First-principles data

At the HSE06 level, tetragonal Be₂SnSiP₄ (I4̄) shows a calculated least direct gap of 1.89 eV.
According to r2SCAN, cubic perovskite RbPaO₃ has a formation energy of -3.36 eV/atom.
At the HSE06 level, trigonal B₄O₃N₂ (P31m) shows a calculated band gap of 5.18 eV.
According to r2SCAN+rVV10, a (0 2 1) slab of monoclinic Rb₂CeS₃ (C2/m) has a surface energy of 0.49 J/m2.